With r2SCAN, we obtain for Al2Cu3Pd (C2/m) a bare conduction-electron plasma energy Ep of 6.71 eV, a minimum unscreened plasma energy over polarizations of 5.96 eV, a lowest plasmon energy of 16.91 eV, a −Re(ε)/Im(ε) at a wavelength of 633 nm of 0.91, a solar absorptance of an opaque sample of 28 % and a daylight transmission at 10 nm thickness of 38 %.

Calculations on Ga4HfSc (Immm) with r2SCAN yield a bare conduction-electron plasma energy Ep of 4.68 eV, a minimum unscreened plasma energy over polarizations of 3.51 eV, a lowest plasmon energy of 15.66 eV, a solar absorptance of an opaque sample of 42 %, a daylight transmission at 10 nm thickness of 21 % and a width of the energy range where the principal components of Re ε differ in sign of 0.00 eV.

Calculations on Ge2Pt7Sb (I4/mmm) with r2SCAN yield a bare conduction-electron plasma energy Ep of 3.89 eV, a minimum unscreened plasma energy over polarizations of 3.00 eV, a lowest plasmon energy of 17.25 eV, a −Re(ε)/Im(ε) at a wavelength of 633 nm of 0.30, a solar absorptance of an opaque sample of 38 % and a daylight transmission at 10 nm thickness of 22 %.

Calculations on Ba12In3O4 (Im-3) with r²SCAN+rVV10 yield a bare conduction-electron plasma energy Ep of 1.71 eV, a lowest plasmon energy of 5.99 eV, a solar absorptance of an opaque sample of 58 %, a daylight transmission at 10 nm thickness of 45 % and a mean interband ε″ (800–2500 nm) of 18.

Calculations on AlIn2Se4 (I-42m) with r²SCAN+rVV10 yield a bare conduction-electron plasma energy Ep of 3.10 eV, a minimum unscreened plasma energy over polarizations of 2.24 eV, a lowest plasmon energy of 1.30 eV, a width of the transparency window above the plasmon of 0.00 eV, a solar absorptance of an opaque sample of 72 % and a daylight transmission at 10 nm thickness of 74 %.

With r2SCAN, we obtain for LaRh (Cmcm) a bare conduction-electron plasma energy Ep of 3.08 eV, a minimum unscreened plasma energy over polarizations of 2.46 eV, a lowest plasmon energy of 10.70 eV, a solar absorptance of an opaque sample of 42 %, a daylight transmission at 10 nm thickness of 18 % and a width of the energy range where the principal components of Re ε differ in sign of 0.00 eV.

Calculations on AlAuCuZn (F-43m) with r2SCAN yield a bare conduction-electron plasma energy Ep of 8.34 eV, a lowest plasmon energy of 14.43 eV, a −Re(ε)/Im(ε) at a wavelength of 633 nm of 0.27, a solar absorptance of an opaque sample of 28 %, a daylight transmission at 10 nm thickness of 17 % and a mean interband ε″ (800–2500 nm) of 8.9.

With r2SCAN, we obtain for Mo4V4W (I4/mmm) a bare conduction-electron plasma energy Ep of 6.74 eV, a minimum unscreened plasma energy over polarizations of 6.39 eV, a lowest plasmon energy of 11.47 eV, a −Re(ε)/Im(ε) at a wavelength of 633 nm of 0.06, a solar absorptance of an opaque sample of 33 % and a daylight transmission at 10 nm thickness of 15 %.

With r2SCAN, we obtain for B6NbTa2Ti2 (Cmmm) a bare conduction-electron plasma energy Ep of 3.75 eV, a minimum unscreened plasma energy over polarizations of 3.11 eV, a lowest plasmon energy of 22.60 eV, a solar absorptance of an opaque sample of 45 %, a daylight transmission at 10 nm thickness of 26 % and a width of the energy range where the principal components of Re ε differ in sign of 0.00 eV.

Calculations on Al3LaMg (I-4m2) with r2SCAN yield a bare conduction-electron plasma energy Ep of 3.24 eV, a minimum unscreened plasma energy over polarizations of 3.15 eV, a lowest plasmon energy of 12.85 eV, a −Re(ε)/Im(ε) at a wavelength of 633 nm of 0.03, a solar absorptance of an opaque sample of 39 % and a daylight transmission at 10 nm thickness of 18 %.

Calculations on Y2RhAl8 (P4/mmm) with r2SCAN yield a bare conduction-electron plasma energy Ep of 4.75 eV, a minimum unscreened plasma energy over polarizations of 3.27 eV, a lowest plasmon energy of 15.65 eV, a solar absorptance of an opaque sample of 42 %, a daylight transmission at 10 nm thickness of 19 % and a width of the energy range where the principal components of Re ε differ in sign of 0.00 eV.

With r2SCAN, we obtain for CoCu2Ga (P4/mmm) a bare conduction-electron plasma energy Ep of 6.41 eV, a minimum unscreened plasma energy over polarizations of 6.01 eV, a lowest plasmon energy of 15.59 eV, a −Re(ε)/Im(ε) at a wavelength of 633 nm of 0.00, a solar absorptance of an opaque sample of 38 % and a daylight transmission at 10 nm thickness of 22 %.